Computed values

With DFT (LDA), we obtain for trigonal Cd2SnS3 in P-3m1 (same cell size and shape as Pb2SnS3) (remark: doubtful: the gap is so narrow that the bands may be crossed or inverted) a calculated lowest direct bandgap of 0.691 eV.